r²SCAN+rVV10 run on Cs1 O2 Sb1 in C2/c, monoclinic finished: theoretical density = 5.16 g/cm3, energy relative to the most stable decomposition products = -39 meV/atom, cohesive energy = 4.00 eV per atom
r²SCAN run on B7 F12 Hf2 N7 Rb4 in P-3, trigonal finished: total magnetic moment per atom = 0.00 μ_B/atom
r²SCAN+U+rVV10 run on barium cuprate in Cmcm, orthorhombic, (111) surface plane finished: surface energy = 0.76 J/m²
r²SCAN+U+rVV10 run on Mo2 O15 W3 in R3c, rhombohedral finished: E_form = -2.05 eV per atom
r²SCAN run on AcNiC2 in Pmc21 finished: elastic shear modulus = 76 GPa, Young's modulus E = 190 GPa
r²SCAN run on Ba2 Nb2 O10 Te1 in Pbca, orthorhombic finished: E_form = -2.69 eV per atom
r²SCAN+rVV10 run on Bi5 La1 S4 Se4 in R-3m, rhombohedral (remark: the magnetic order is undecided) finished: total magnetic moment per atom = 0.01 μ_B/atom
r²SCAN+rVV10 run on C4 Te1 Y4 in P-1, triclinic finished: V/N = 20.7 Å3/atom
r²SCAN run on As1 Ge1 Mo3 Tc1 W24 in P4mm, tetragonal finished: theoretical density = 17.35 g/cm3, D(EF) = 0.44 per eV per atom
r²SCAN run on Ca1 Co2 Ru2 Si4 Sr1 Y2 in P4mm, tetragonal (remark: the magnetic order is undecided) finished: total magnetic moment per atom = 0.00 μ_B/atom
r²SCAN+rVV10 run on Na2LiBiO4 in P2/c finished: total magnetic moment per atom = 0.00 μ_B/atom
r²SCAN run on CrB-type ThRu finished: V/N = 22.3 Å3/atom
r²SCAN+rVV10 run on C4 Li1 Na3 O8 in P1, triclinic finished: incompressibility = 40 GPa
r²SCAN run on BiNbO5 in P21/c finished: elastic shear modulus = 55 GPa, Young's modulus E = 142 GPa
HSE06 run on Cd1 La2 Se4 in I-42d, tetragonal finished: calculated Eg (direct) = 1.97 eV, calculated band gap in the presence of spin-orbit coupling = 1.81 eV
r²SCAN run on zirconium silicon selenide in P4/nmm, tetragonal finished: theoretical density = 5.84 g/cm3, energy relative to the most stable decomposition products = -87 meV/atom, cohesive energy = 5.50 eV per atom, D(EF) = 0.08 per eV per atom [observed: density = 5.98 g/cm³ (tetragonal, X-ray density)]
r²SCAN run on F2 O4 Sb1 Ta1 in P-1, triclinic finished: total magnetic moment per atom = 0.00 μ_B/atom
r²SCAN run on Cs2 Ge2 Pd9 Si2 in P-62m, hexagonal finished: E_form = -0.32 eV per atom
r²SCAN run on Fe1 Hf1 Si1 in P-62m, hexagonal finished: theoretical density = 9.84 g/cm3, energy relative to the most stable decomposition products = 16 meV/atom, cohesive energy = 5.93 eV per atom, D(EF) = 0.36 per eV per atom
PBEsol run on B4 Hf2 N3 Sc3 in P63mc, hexagonal, (10-10) surface plane finished: work function Φ = 3.37 eV
HSE06 run on dicopper oxide in Fd-3m, cubic finished: calculated Eg (direct) = 2.65 eV [observed: Cu2O (Pn-3m): band gap = 2.17 eV (0 K)]
r²SCAN run on As1 Pt4 Te3 in R-3m, rhombohedral finished: theoretical density = 11.19 g/cm3, energy relative to the most stable decomposition products = 55 meV/atom, cohesive energy = 4.39 eV per atom, D(EF) = 0.50 per eV per atom
r²SCAN run on As2 Fe1 Mn1 in C2/m, monoclinic finished: E_form = -0.23 eV per atom
HSE06 run on Br2 C2 Mg1 S2 Tm4 in P-3m1, trigonal (remark: 4f levels left out) finished: calculated Eg (direct) = 1.53 eV, calculated band gap in the presence of spin-orbit coupling = 1.32 eV
r²SCAN run on Ge3 Hf4 in I-43d, cubic finished: calculated VBM–CBM gap = 0.00 eV
r²SCAN run on Co1 In1 W2 in Cmcm, orthorhombic, (010) surface plane finished: surface energy = 0.68 J/m²
r²SCAN run on P32 Pb1 Si8 Sn7 Zn16 in P-4, tetragonal finished: maximum eigenvalue of the hole effective-mass tensor = 0.45 m_e, energy separation between the highest and second-highest valence bands at the VBM k-point = 0.00 eV, smallest energy separation to the next band among states near the valence band maximum = 0.00 eV, energy separation between the VBM and the opposite-spin valence band edge = 0.00 eV
r²SCAN run on CsTb7Ni4Cu12Si14Sb2 in P4mm finished: E_form = -0.65 eV per atom
r²SCAN run on B6 Ta1 Ti2 in R-3m, rhombohedral finished: total magnetic moment per atom = 0.00 μ_B/atom
PBEsol run on KV2O5 in P21/m finished: theoretical density = 2.70 g/cm3, energy relative to the most stable decomposition products = 12 meV/atom
r²SCAN+rVV10 run on Mn2 Si1 Ta1 in Fm-3m, cubic finished: V/N = 12.3 Å3/atom
r²SCAN run on Ba3 O9 Ru2 in R-3c, rhombohedral finished: elastic shear modulus = 31 GPa, Young's modulus E = 83 GPa